r²SCAN predicts that Cs2Mg2(SO4)3 (P3, No. 143) has a volume per atom of 16.6 A^3/atom.

r²SCAN gives PbCu2SiS4 (P31) a volume per atom of 20.0 A^3/atom.